With DFT-HSE06, we obtain for BiZnInOF6 (space group P21/c, no. 14) a calculated min. direct gap of 3.49 eV and a calculated band gap with SOC of 3.43 eV. With DFT-HSE06, we obtain for Na6LiAl3Ge2O12 (space group Pc) a calculated min. direct gap of 5.04 eV and a calculated band gap with SOC of 5.00 eV.